DFT results

Task: estimate the r²SCAN+rVV10 result for monoclinic Sr$_2$(HSO$_4$)$_2$(SO$_4$) (C2/c, no. 15).
Answer: formation energy -1.99 eV per atom

Task: estimate the GGA-PBE result for tetragonal lanthanum magnesium silicide (La$_2$MgSi$_2$) (P4/mbm, no. 127).
Answer: formation energy -0.66 eV per atom

Q: What does r2SCAN meta-GGA give for tetragonal TlInSe$_2$?
A: The formation energy is -0.68 eV per atom.

Q: What does GGA-PBE give for trigonal lithium calcium nitride (Li$_2$Ca$_6$N$_9$) (P$\bar{3}$m1, no. 164)?
A: The formation energy is -0.57 eV per atom.

Q: What does HSE06 hybrid DFT give for tetragonal rubidium iron telluride (RbFeTe$_2$) (I$\bar{4}$m2, no. 119)?
A: The formation energy is -0.59 eV per atom.

Task: estimate the GGA-PBE result for tetragonal thallium aluminum telluride (TlAlTe$_2$) (I4/mcm, no. 140).
Answer: formation energy -0.46 eV per atom

Q: What does r²SCAN+rVV10 give for tetragonal ThNTe (I4/mmm, no. 139)?
A: The formation energy is -1.71 eV per atom.

Q: What does GGA-PBE give for beta-MgPd3 (Pm-3m)?
A: The formation energy is -0.47 eV per atom.